HSEsol gives BaTi5O11 (space group P2_1/c) a lattice parameter along the a axis of 7.464 Å, a b-axis lattice constant of 13.938 Å, a length of lattice vector c of 9.844 Å and a β angle of 130.25 degrees.